DFT results

## MgCd5S3Te3 in Pm, +3.6% biaxial strain in the (001) plane
WC results
calculated band gap E_g: 0.57 eV